{"compound": "Ti4Rh4SnSb3", "space_group": "P-43m", "system": "compare: mixture", "method": "RPBE", "bandgap computed using the RPBE functional [eV]": 0.00}
{"compound": "(20-21) Ti4GaN2 surface", "space_group": "P6_3/mmc", "method": "r2SCAN", "electron work function [eV]": 3.7}
{"compound": "K2MnS2", "space_group": "Ibam", "method": "r2SCAN+rVV10", "enthalpy of formation [eV/atom]": -1.4}
{"compound": "Be35MnSe36", "space_group": "Cm", "method": "r2SCAN", "bulk modulus B [GPa]": 59}